Q: What does Eliashberg theory (on r2SCAN's linear response, with PBEsol's spin-orbit correction) give for orthorhombic NbVW$_2$ (Immm, #71)?
A: The twice the first moment of the Eliashberg function α²F(ω) is 232 meV² and the r2SCAN logarithmically averaged phonon energy ħω_log, with the spin-orbit coupling correction if any is 19.1 meV.